First-principles data

crystal, symmetry, theory, magnetic moment per atom [Bohr magnetons per atom]
Lu2ReC2, Pnma, DFT-r2SCAN, 0.00
CaNb2O4, Pmma, DFT-r2SCAN, 0.00
normal spinel magnesium aluminate, -, r2SCAN+U+rVV10, 0.00
L10 VIr, P4/mmm, DFT-r2SCAN, 0.00
ScRh3As, I4mm, DFT-r2SCAN, 0.00
AgNb2Se4, Pnma, DFT-r2SCAN, 0.00
AgHgPO4, Fdd2, DFT-r2SCAN, 0.00
Nb3Be3B, Imm2, DFT-r2SCAN, 0.00
La3Cu28TiO48, P1, r2SCAN+U, 0.01
Na4Ti5O12, Cm, DFT-r2SCAN, 0.00
La2Pd2In, P4/mbm, r2SCAN+rVV10, 0.00
La3Cu4Ga4, Immm, DFT-r2SCAN, 0.00